Task: estimate the r2SCAN+rVV10+SOC result for Pb2Ge3C (Cm, No. 8) (at 2 GPa).
Answer: calculated band gap 0.00 eV

Task: estimate the rSCAN result for RbLiCdS2 (I-4m2).
Answer: volume 24.3 Å³/atom